| Compound | Space group | Case | Functional | Remark | Result |
|---|---|---|---|---|---|
| Nb2WTaC4 | Cm | - | PET-OMat-S (machine-learned potential) | - | formation energy -0.19 eV per atom |
| CdHg2ZnTeS3 | Amm2 | shear strain of +2.25% between the [010] and [001] directions | DFT-PBEsol | - | energy relative to the unstrained cell 1.128 meV/atom; shear stress 0.626 GPa |
| HfZrPt2Se4Te4 | Cm | - | vdW-DF-cx | doubtful: it includes the strain energy of another functional's geometry | formation energy -0.71 eV per atom |
| VTaC | P2_1/m | - | DFT-HSE06 | - | formation energy -0.64 eV per atom |